DFT results

## the second transition state in the aqueous cleavage of the Si-O bond of Si(C(CH3)3)(OH)2-OSiH3 (a cluster model of a low-k film or a silane's monolayer) by F⁻, 3 further explicit waters, etchant at 1 mol/L, associative path; at this point: Si-O breaks
ωB97M-V/SMD//B3LYP-D4 results
Wiberg bond index of the Si–O bond to the leaving group: 0.25
intrinsic atomic orbital partial charge on the central silicon atom: 1.79 e
IAO charge on the leaving O: -1.03 e

## otherwise bare Si(001)-(2×1) strained −1.5% in plane, reaction PH2* → PH* + H* (decomposition of an adsorbed fragment; the group's H moves to a surface Si atom that is two bonds from its site, and its P atom bonds to a surface Si atom that is two bonds from its site) at the two atoms of one dimer (Si-PH2 and Si-H), 2.29 nm² slab cell
transition-state theory on r2SCAN+rVV10 results
remark: this method missed its lab check on barriers; a bare dimer is flat rather than buckled in some state
log10[k(400 °C)/s⁻¹]: 6.8
log10[k(600 °C)/s⁻¹]: 8.2
log10[k(800 °C)/s⁻¹]: 9.0
log10[k(1000 °C)/s⁻¹]: 9.6

## (Ca, Hf)-codoped w-GaN with Ca on 8.33% and Hf on 8.33% of cation sites, (0001)-oriented film at +2% biaxial strain, single Ga40Ca4Hf4N48 special quasirandom structure
r2SCAN+rVV10 results
average Born effective charge of Ga perpendicular to the c axis: 2.70 e
mean BEC of Ga along c: 2.80 e
average Born effective charge of Ca perpendicular to the c axis: 2.14 e
mean BEC of Ca along c: 2.40 e
average Born effective charge of Hf perpendicular to the c axis: 3.51 e
mean BEC of Hf along c: 4.31 e

## HCl at bare θ-TaN(0001) with Ta termination, coverage 1.12 per nm², reacted: split into Cl (on Ta) and H (on Ta), 1 Cl-H bond opened
r2SCAN+rVV10 results
remark: this method missed its lab check; the surface is metastable, as it has a lower form; other products may be lower
reactive adsorption energy relative to the gas-phase molecule (negative = exothermic): -4.49 eV

## amorphous Ga2O3, Ga atom (neighbours O at 1.89, 1.91, 1.97 and 2.07 Å; H at 1.60 Å; nearest metal Ga at 2.93 Å; 1.6 Å from the defect) at an O vacancy holding two H (charge 0; as two H on metals; the missing O was bonded to 3 Ga; nearest metals Ga at 1.7 Å, Ga at 1.9 Å, Ga at 2.1 Å, Ga at 2.9 Å and Ga at 3.2 Å)
r2SCAN meta-GGA results
remark: such values missed their lab check; a learned potential made the glass
⁷¹Ga QCC (C_Q): -19.2 MHz
quadrupolar asymmetry: 0.49

## reaction MoO(g) + e⁻ → Mo⁺(g) + O⁻(g) + e⁻
PBE0-D3(BJ)//ωB97X-D3(BJ) results
remark: not checked against measurements
thermodynamic threshold (T = 0 K): 10.87 eV

## isolated Co⁰–Kr⁰ atom pair, energy: CM frame, scattering: classical, potential: repulsive part, state: lowest found
scalar-relativistic PBE0 results
remark: not checked against measurements
σm at 100 eV: 3.76 Å²
σm at 300 eV: 2.36 Å²
σm at 1000 eV: 1.31 Å²
σm at 3000 eV: 0.663 Å²

## monoclinic ZrO2, H–H defect pair (H_i–H_i), charge 0, C1 symmetry, local vibrational mode: the 2nd highest of 4, a rattling of H2 mixed with its rotation, which is far from harmonic
RPBE at r2SCAN's lattice results
wave number within the harmonic approximation: 1186 1/cm